Computed values

tetragonal CoPt5As (P4/mmm) by DFT-r2SCAN → G 75.7 GPa, Young modulus 203 GPa, lateral contraction ratio ν 0.34, D_calc 16.9 g/cm^3, B 216 GPa, universal anisotropy index A^U 0.41
CaZn10Al2 (Fmmm) by DFT-r2SCAN → G 54.3 GPa, Young modulus 133 GPa, lateral contraction ratio ν 0.23, D_calc 6.07 g/cm^3, B 80.6 GPa, universal anisotropy index A^U 0.19